Calculated properties

When Bi4GeSe3 [P2/c, #13] is calculated with DFT (PBEsol), the theoretical band gap is 0.00 eV. When W2MoSe6 [P-6m2, #187] (at a pressure of 0.5 GPa) is calculated with DFT-LDA, the theoretical band gap is 0.91 eV. We ran HLE16 on C20H16 [P-1, #2] and found that its theoretical band gap is 3.21 eV. We ran r²SCANh on monoclinic benzene (C6H6) and found that its theoretical band gap is 5.20 eV. We ran HSE06 hybrid DFT on ZrSi2 [Cmcm] (+2.25% uniaxial strain along [100]) and found that its theoretical band gap is 0.00 eV. Experimentally, unstrained ZrSi2 (Cmcm) has a band gap of 0 eV (metallic, no gap). When La4Ag2PbGa [R-3m, #166] is calculated with BEEF-vdW, the theoretical band gap is 0.00 eV. We ran rSCAN on Nb4GaC2P [P-6m2, #187] and found that its theoretical band gap is 0.00 eV. When MoB4 [Immm, #71] is calculated with WC, the theoretical band gap is 0.00 eV. We ran r2SCAN meta-GGA on Ta4RhFe3 [P4/mmm] (+0.75% shear strain between [100] and [001]) and found that its theoretical band gap is 0.00 eV. We ran GLLB-SC on Sr4PbS5 [I4/m, #87] and found that its theoretical band gap is 3.93 eV. When delta′-Ti2N (+0.75% isotropic strain within the (110) plane) is calculated with PBEsol+DMFT, the theoretical band gap is 0.00 eV. When TaNbPtS6 [Cm] is calculated with rev-vdW-DF2, the theoretical band gap is 0.00 eV. When VPt2S3Se3 [Cm, #8] is calculated with HSE06 hybrid DFT, the theoretical band gap is 0.00 eV. When Hf2RuAl3 [P63/mmc, #194] (uniaxial strain ∥ [11-20]: +3.6%, transverse dimensions constant) is calculated with HSEsol, the theoretical band gap is 0.00 eV. When Hf3IrAu2Al3 [P-62m] (at 12 GPa) is calculated with SCAN+rVV10, the theoretical band gap is 0.00 eV. When Ta2Pd2AlIn [P-4m2] is calculated with PBEsol+DMFT, the theoretical band gap is 0.00 eV. We ran r2SCAN meta-GGA on ordered W0.375Mo0.625 [Imm2, #44] and found that its theoretical band gap is 0.00 eV. When Fe2Co3Pt4 [C2/m, #12] is calculated with DFT (PBEsol), the theoretical band gap is 0.00 eV. We ran r²SCAN+D3(BJ) on Hf3Se4Te2 [C2/m, #12] (at a pressure of 1.5 GPa) (remark: doubtful: the gap is so narrow that the bands may be crossed or inverted) and found that its theoretical band gap is 0.08 eV. When MgAl2PbO6 [R3, #146] is calculated with HSE06 hybrid DFT, the theoretical band gap is 3.07 eV. When Cd6S2Se3Te [Cm, #8] (+1.6% isotropic strain within the (001) plane) is calculated with r²SCAN+rVV10, the theoretical band gap is 0.79 eV. When cubic perovskite KTaO3 ([110]–[001] shear strain: +2.25%) is calculated with DD-RSH-CAM, the theoretical band gap is 4.21 eV. As measured, unstrained KTaO3 (perovskite, Pm-3m) has a band gap of 3.5 eV. When CaScAg2Ge2 [P-3m1] is calculated with DFT-LDA, the theoretical band gap is 0.00 eV. We ran r2SCAN meta-GGA on Sc4W3S [Cmmm] and found that its theoretical band gap is 0.00 eV. We ran v2-sregTM on Fe4PtPd3 [C2/m] and found that its theoretical band gap is 0.00 eV. When TiVPtSe6 [Cm, #8] is calculated with PBEsol+DMFT, the theoretical band gap is 0.00 eV. When SnPt2S3Se3 [P3m1, #156] is calculated with r2SCAN meta-GGA, the theoretical band gap is 0.72 eV. We ran DFT (PBEsol) on PdPtB [P2/m, #10] (+2.25% isotropic strain within the (001) plane) and found that its theoretical band gap is 0.00 eV. We ran HSE06 hybrid DFT on Ti2Au3 [Cmcm, #63] and found that its theoretical band gap is 0.00 eV. We ran N12 on CoSi [C2/m] and found that its theoretical band gap is 0.00 eV. We ran M06-SX on W3Mo2Ru3 [Pm, #6] (at a pressure of 20 GPa) and found that its theoretical band gap is 0.00 eV. We ran r2SCAN meta-GGA on SbI3 [C2/m, #12] (in the RuI3 lattice) and found that its theoretical band gap is 1.45 eV. Experimentally, unstrained SbI3 (R-3) has a band gap of 2.2 eV.